Calculated properties

r2SCAN meta-GGA predicts that elemental ruthenium (P6$_3$/mmc) (sheared along [-1-123] on (11-22), cell otherwise free to relax) has a length of the most stretched Ru–Ru bond at 0% shear strain of 2.641 Å, a length of the most stretched Ru–Ru bond at 1.4% shear strain of 2.655 Å, a length of the most stretched Ru–Ru bond at 3.5% shear strain of 2.679 Å and a length of the most stretched Ru–Ru bond at 7% shear strain of 2.724 Å.